DFT results

We ran PBE on orthorhombic Mn3ZnCo2Ga2N2 [Fmmm] (remark: doubtful) and found that its ΔE_f is -0.1 eV per atom.
We ran mBJ on monoclinic Hg4Zn2SeS2Te3 [Pm] (remark: doubtful: the gap is so narrow that the bands may be crossed or inverted) and found that its computed band gap is 0.1 eV.
We ran LDA on the orthorhombic CoFe (100) surface [Cmmm] (8.3 Å thick layer) (remark: doubtful: it includes the strain energy of another functional's geometry) and found that its surface energy σ is 3.2 J/m2.
When arsenic at the tin position (next to 1 Si and 3 Sn) in monoclinic SnSi2 [C2/m] (8.33% As substitution) is calculated with r2SCAN, the average DOS within approximately ±0.4 eV of the Fermi level is 0.141 states/eV per atom.
When monoclinic WHfMo2S5Se3 [Pm] is calculated with PBE+D3(BJ), the Mo–neighbour distance averaged over the 6 closest atoms is 2.478 angstrom and the Hf–neighbour distance averaged over the 6 closest atoms is 2.528 angstrom.
We ran PBE on the tetragonal Sc2ZnPb (110) surface [P4/mmm] (9.8 Å thick layer) and found that its vacuum work function is 3.9 eV.
When rhombohedral MgCuO3 [R-3] is calculated with PBE, the volume is 10 Å^3/atom.
We ran MACE-MPA-0 (machine-learned potential) on rhombohedral SrTiNi2Sb2 [R3m] and found that its second-order elastic constant C44 is 35.54 GPa.
When the (100) surface of VWN2 [Imm2] (8.4 Å film) is calculated with PBEsol, the average DOS within approximately ±0.2 eV of the Fermi level is 0.426 states/eV per atom.
When a neutral Mo vacancy (site 3 of 5) in TaWMo5P7 [P3m1] (42-atom cell) is calculated with PBE, the mean radial displacement of the defect's first coordination shell (positive outward) is -0.070 angstrom and the maximum displacement of a host atom from its unrelaxed position is 0.074 angstrom.
When a neutral O vacancy (next to 4 Zn) in MgCdZn2O4 [P3m1] (32-atom cell) is calculated with PBEsol, the mean radial displacement of the defect's first coordination shell (positive outward) is -0.146 angstrom and the maximum displacement of a host atom from its unrelaxed position is 0.312 angstrom.
We ran PBE on a neutral aluminum monovacancy (site 2 of 2) in trigonal GaAl2N3 [P3m1] (+2% biaxial strain in the (0001) plane (cubic {111}), 24-atom supercell) and found that its mean radial displacement of the defect's first coordination shell (positive outward) is 0.254 angstrom and its maximum displacement of a host atom from its unrelaxed position is 0.259 angstrom.